Calculated properties

compound & space group & case & theory & remark & result & measured \\
\hline
xanthiosite (Ni3(AsO4)2) & P21/c & - & r²SCAN+U & - & incompressibility 135 GPa & - \\
In4Zr16CN12 & P63mc & treated as non-magnetic & r2SCAN & - & E_form -1.47 eV per atom & - \\
zinc-blende MgS & - & - & HSE06 & - & E_form -1.57 eV per atom & MgS (Fm-3m): formation enthalpy -84.39 kcal/mol (298 K) \\
LaYbS3 & Cmcm & - & r²SCAN+rVV10 & - & incompressibility 76 GPa & - \\
Tm2Ni2In & Cmmm & - & r2SCAN & - & ρ 9.78 g/cm^3; formation energy ΔE_cp relative to the most competing phases -35 meV/atom; Fermi-level density of states 0.49 per eV per atom & - \\
Lu16Cu15VO48 & P1 & - & r²SCAN+U & - & volume 10.9 A^3/atom & - \\
monoclinic CoGe & C2/m & - & r2SCAN & - & E_form -0.05 eV per atom & - \\
Zr4CoCu & P4/mcc & - & LDA & - & E_form -0.23 eV per atom & - \\
La3BiS6 & R-3 & - & r2SCAN & - & ρ 4.56 g/cm^3; formation energy ΔE_cp relative to the most competing phases 45 meV/atom; atomization energy per atom 5.13 eV per atom & - \\
GeAsSe & Pnna & H at an interstitial site & the study of a defect (r²SCAN+rVV10, against HSE06's band edges) & - & defect formation energy for a midgap Fermi level, minimized over the allowed atomic chemical potentials 1.38 eV & - \\
Co7NiSi16 & Fm-3m & - & r2SCAN & - & E_form -0.41 eV per atom & - \\
In4GeTe4 & I-4 & - & r²SCAN+rVV10 & - & net magnetic moment μ 0.00 μB per atom & - \\
La7Tl3N2 & Cmmm & - & r2SCAN & - & ρ 8.04 g/cm^3; formation energy ΔE_cp relative to the most competing phases 38 meV/atom; atomization energy per atom 4.49 eV per atom; Fermi-level density of states 0.73 per eV per atom & - \\
LuFe6Sn6 & P6/mmm & - & r2SCAN & - & ρ 9.01 g/cm^3; formation energy ΔE_cp relative to the most competing phases 59 meV/atom; atomization energy per atom 4.05 eV per atom; Fermi-level density of states 0.42 per eV per atom & - \\
Sm2Rh2Cu & Immm & - & r²SCAN+rVV10 & 4f moments left out & net magnetic moment μ 0.00 μB per atom & - \\
Sr15RhGe16O48 & Fmm2 & - & r²SCANh & - & ρ 6.40 g/cm^3; formation energy ΔE_cp relative to the most competing phases 113 meV/atom & - \\